Calculated properties

Q: What does ωB97M-V//ωB97X-D3(BJ) give for the gas-phase dissociative ionization e⁻ + GaH(AsH3) → Ga(AsH3)⁺ + H + 2 e⁻ (remark: not checked against measurements)?
A: The E_th (thermochemical, 0 K) is 8.19 eV.

Q: What does HSE06 on r2SCAN geometries give for an O atom (neighbours Ga at 1.90 Å (which has 4 O), Ga at 1.91 Å (3 O), Zn at 2.07 Å (3 O), Zn at 2.20 Å (4 O); 2.7 Å from the defect) at an O vacancy holding one H (charge 0; as H on metal; the missing O was bonded to 1 In, 1 Ga and 2 Zn; nearest metals Zn at 1.7 Å, Zn at 1.9 Å, Ga at 2.2 Å, In at 2.4 Å and Ga at 3.5 Å) in amorphous InGaZnO_x (In/Ga/Zn molar ratio 1/4/1) (remark: not checked against measurements; a learned potential made the glass; this form is never the stable one in HSE06)?
A: The ¹⁷O Fermi contact term is -82.0 MHz, the principal ¹⁷O hyperfine coupling constant of smallest magnitude is -71.0 MHz, the ¹⁷O hyperfine coupling A_yy (intermediate-magnitude principal value) is -71.0 MHz and the largest-magnitude principal value of the ¹⁷O hyperfine tensor is -104 MHz.

Q: What does HSE06 ΔSCF give for a Hf atom (bonded to 8 O at 2.11 to 2.49 Å; 4.4 Å into the amorphous HfO2 from the interface) in a stack of non-crystalline La₂O₃ layer over a non-crystalline HfO₂ underlayer (remark: atoms' shifts narrowly missed their lab check; one small model of the interface; the frozen core made Hf's shifts 21% too large in test molecules)?
A: The E_B − ⟨E_B⟩ for Hf 4f (average taken inside the amorphous HfO₂) is 0.27 eV.

Q: What does DFT-PBEsol give for the perovskite modification of KTaO₃ (stress-free, space group Pm-3m, pseudocubic axes a ≤ b ≤ c) (remark: the same calculation in PBEsol on the r2SCAN+rVV10 structure missed its lab check)?
A: The a-axis high-frequency permittivity ε_∞ is 5.47, the ε^∞_bb is 5.47 and the c-axis electronic dielectric constant is 5.47.

Q: What does B2GP-PLYP-D3(BJ)//ωB97X-D3(BJ) give for gaseous RuMeF2 (name: difluoro(methyl)ruthenium) (remark: not checked against measurements; a ground state's spin is unsure)?
A: The AIE is 9.64 eV.

Task: estimate the PBEsol + Landauer transport result for the sigma-3 asymmetric tilt grain boundary (552)/(112) with tilt axis [1-10] in fcc Cu (remark: the same calculation in r2SCAN missed its lab check).
Answer: ASR (area-specific resistance) 0.0944 fΩ m², R̄ (incident from (552) grain) 10.6 %, R̄ (incident from (112) grain) 8.83 % and Landauer conductance per unit area 1.029 ×10¹⁵ S/m²

Task: estimate the DFT-r2SCAN result for an O atom (bonded to 1 In and 2 Ga at 1.89 to 2.06 Å) in amorphous In-Ga-Zn oxide (In:Ga:Zn = 2:1:1) (defect-free, quenched sample 5) (remark: such values missed their lab check; a learned potential made the glass).
Answer: ¹⁷O quadrupolar coupling constant C_Q 4.85 MHz and quadrupolar asymmetry parameter η_Q 0.46

Task: estimate the PBEsol on HSE06 geometries result for an O vacancy defect next to a substitutional F impurity at the O site in baddeleyite-type HfO₂ (charge -2, spin 1/2, on the O site with 4 Hf at a mean 2.20 Å and the O site with 3 Hf at a mean 2.08 Å, about C1 symmetry, nucleus: F with 3 Hf at 2.11 to 2.25 Å, part of the defect, 3.77 Å from the atom with the most spin).
Answer: site spin magnetisation (Voronoi-cell integration) 0.001 electrons

Task: estimate the DD-PBE0 on HSE06 geometries result for the Cu interstitial in α-Al₂O₃ (charge 0, spin 1/2, about C1 symmetry, nucleus: O with 4 Al at 1.84 to 2.10 Å and 1 Cu at 2.35 Å, 2.1 Å from the atom with the most spin) (remark: this charge is never the stable one; the sign means little, as η is near 1).
Answer: ¹⁷O quadrupole coupling constant 2.63 MHz

Q: What does rev-vdW-DF2//r2SCAN+rVV10 give for the reaction Mo(C6H6)2 → C12H11Mo* + H* (by C-H scission) on clean (110) surface of molybdenum (1.12 nm² cell) (remark: r2SCAN+rVV10 missed its lab check on barriers; crowded by its periodic images; the adsorbed molecule has a nearly broken bond)?
A: The activation barrier from the adsorbed state is 1.07 eV.

Task: estimate the DFT-HSE06 result for La on Si's site in 4H-SiC (P63mc) (4H polytype, quasi-cubic (k) Si site, charge -1) (remark: from a small supercell, whose images affect the defect strongly).
Answer: lanthanum–carbon distance for the 3 closest carbon neighbors 2.28 Å, La–C stretching force constant for the 3 nearest C neighbors 11.4 eV/Å², interatomic distance r(La–C) to the 4th closest C atom 2.32 Å and k_stretch(La–C) for the 4th nearest C 9.8 eV/Å²

Q: What does scalar-relativistic Hartree-Fock give for an isolated pair of neutral O and Cu atoms (lowest electronic state found, head-on collision, by centre-of-mass energy) (remark: not checked against measurements)?
A: The minimum interatomic separation R_min in a collision at 1 eV is 1.476 Å, the minimum interatomic separation R_min in a collision at 3 eV is 1.380 Å, the minimum interatomic separation R_min in a collision at 10 eV is 1.197 Å, the minimum interatomic separation R_min in a collision at 30 eV is 0.992 Å, the minimum interatomic separation R_min in a collision at 100 eV is 0.755 Å and the minimum interatomic separation R_min in a collision at 300 eV is 0.559 Å.

Task: estimate the RPBE//rev-vdW-DF2 result for the reaction NH3* → NH2* + H* on Ru(0001) precovered with 2.0 tmm per nm² (1.02 nm² cell, tmm: trimethylenemethane).
Answer: energy barrier for the surface reaction from the adsorbed initial state 1.27 eV, activation barrier for the back reaction starting from separately adsorbed products 1.44 eV and difference in gas-referenced transition-state energy between the covered and clean surfaces (covered − clean) 0.23 eV

Task: estimate the ωB97M-V without VV10//ωB97X-D3(BJ) result for gaseous CoO(OH)2 (name: dihydroxooxocobalt) (remark: not checked against measurements).
Answer: isotropic static electronic polarizability 6.72 Å^3

Q: What does PBE0-D3(BJ)//ωB97X-D3(BJ) give for the gas-phase dissociative electron attachment e⁻ + Hnacnac → CH3NC(CH3)CHC(CH3)NH⁻ + CH3 (parent molecule: N,N'-dimethyl-2,4-pentanediimine (enamine)) (remark: not checked against measurements)?
A: The E_th (thermochemical, 0 K) is 1.34 eV.

Task: estimate the DFT-r2SCAN result for an O atom (bonded to 1 In and 3 Zn; 3.83 Å from the defect) at an O vacancy (charge +2; the missing O was bonded to 1 In and 3 Zn; nearest metals Zn at 2.0 Å, Zn at 2.0 Å, Zn at 2.3 Å, In at 2.4 Å and In at 3.3 Å) in amorphous InGaZnO_x (In/Ga/Zn molar ratio 1/1/2) (remark: not checked against measurements; a learned potential made the glass; includes a lasting rearrangement of the glass; without the cell's charged background, about 0.2 eV higher per unit of positive charge; with the core hole its sign may differ).
Answer: O 1s binding energy shift in the initial-state approximation, relative to the O mean in the pristine film -0.18 eV and initial-state contribution to the O 1s binding energy shift, referenced to the same atom with no defect present 0.18 eV